Computed values

O diffusion along the Σ5 (310)[001] symmetric tilt grain boundary in fcc Au was studied in DFT (r2SCAN) (remark: this method missed its lab check), where its migration barrier of the interstitial O (along [001]) equals 0.32 eV and its migration barrier of the interstitial O (along [1-30]) equals 0.58 eV.